Computed values

When the band of the bend of OH bonded to Si (mixed with the Si-O stretch of OH bonded to Si; the 4th highest in wavenumber of 4 such; one mode per cell) at the reacting site after the step O-H* + Si(nPr)(OMe)3 → O-Si(nPr)(OMe)2* + MeOH on hydroxylated α-cristobalite SiO2(101) (single silanols, 4.9 OH/nm²) (slab model with a cell area of 1.6 nm²) is calculated with rev-vdW-DF2 (remark: such values missed their lab check in r2SCAN+rVV10; the product may have lower forms), the ω_harm is 874 cm^-1.